1. Mn4CoPd2Ni (space group #139): GGA-PBEsol elastic modulus C13 151.3 GPa, elastic modulus C33 203.8 GPa, elastic modulus C44 113.0 GPa, maximum local spin moment 3.639 μ_B, Voigt-Reuss-Hill Poisson ratio ν_VRH 0.329, aggregate compressional wave velocity V_P 5.434 km s⁻¹